| Formula | Symmetry | Functional | E_form [eV atom⁻¹] |
|---|---|---|---|
| AgCu₂SiSe₄ | I4̄2m | DFT-r2SCAN | -0.33 |
| CrUSe₄ | P2/m | r2SCAN+rVV10 | -1.08 |
| Cs₂PaI₂Br₄ | C2/m | r2SCAN+rVV10 | -1.80 |
| Ba₂PaSe₂S₂ | I4/mmm | r2SCAN+rVV10 | -2.14 |
| NaPdIO6 | P312 | DFT-r2SCAN | -0.70 |
| ScNbRu2 | Pmma | DFT-r2SCAN | -0.57 |
| AgZnAl2 | C2/m | DFT-r2SCAN | 0.01 |
| Nb₃NiAl₃Ge₂ | P6̄2m | DFT-r2SCAN | -0.45 |
| InPaBr₆ | C2/m | r2SCAN+rVV10 | -1.37 |
| SrAg₆In₆ | Immm | DFT-r2SCAN | -0.21 |
| Ta₃W₂Pd | P4/mmm | DFT-r2SCAN | -0.12 |
| YUPo₄ | Imm2 | r2SCAN+rVV10 | -0.93 |
| TlPbVCl6 | P312 | r2SCAN+U+rVV10 | -1.34 |
| Ac2PH2Cl | P-3m1 | DFT-r2SCAN | -1.54 |
| Rb₃Mn₂SnCl₉ | P3̄m1 | r2SCAN+U+rVV10 | -1.80 |
| Au₃InSn₃ | R3̄ | DFT-r2SCAN | -0.06 |